α-cristobalite SiO2(101) with 4.9 single silanols per nm², band of the antisymmetric C-H stretch of CH3 bonded to C (the lower in wavenumber of 2 such; one mode per cell) at the reacting site after the step O-MoCl4* + BEt3 → O-MoEtCl3* + BEt2Cl (earlier: MoCl5 binds at O-H and loses Cl as HCl), 1.6 nm² cell / rev-vdW-DF2 (remark: the product may have lower forms) / average interatomic distance in the bonds that stretch 1.105 Å